GaTeSiAs, sheet, two layers, parallel, Te over Te; rev-vdW-DF2 (remark: doubtful); electron affinity: 4.67 eV
HfCu₃ [Pm-3m]; GGA-PBEsol; formation energy: 0.11 eV/atom
CuAgP₂N₄ [I-4], 1/1 superlattice; rSCAN (remark: doubtful: it includes the strain energy of another functional's geometry); formation energy: -0.14 eV/atom
NaLiTi₂S₄ [P2₁/m], 2/2 superlattice; GGA-PBEsol; density of states within about 0.4 eV of the Fermi level: 0.445 states/eV per atom